hydroxylated wurtzite ZnO(0001) (5.6 bridging OH/nm²), surface Zn atom (bonded to 3 O, and to N of the adsorbate; 1.2 Å below the adsorbate-free surface's top heavy atom) beside intact adsorbed NH3, surface coverage 0.92 nm⁻² by r2SCAN+rVV10 (remark: the slab has an unscreened polarization field; a bond of the surface opens) => shortest bond length Zn-O 1.97 Å, longest bond length Zn-O 2.01 Å, bond length Zn-N (to the adsorbate) 2.03 Å